DFT (r2SCAN) predicts that hexagonal Mg2CrB6 (space group #191) has an atomic volume of 9 Å³ per atom.
r2SCAN+rVV10 predicts that Tl4CdI2Br4 (space group P4/mnc) has an atomic volume of 33 Å³ per atom.
r2SCAN+rVV10 gives PbCdSe2 (space group R-3m) an atomic volume of 26 Å³ per atom.
r2SCAN+rVV10 gives orthorhombic LiSbS2 (space group #33) an atomic volume of 21 Å³ per atom.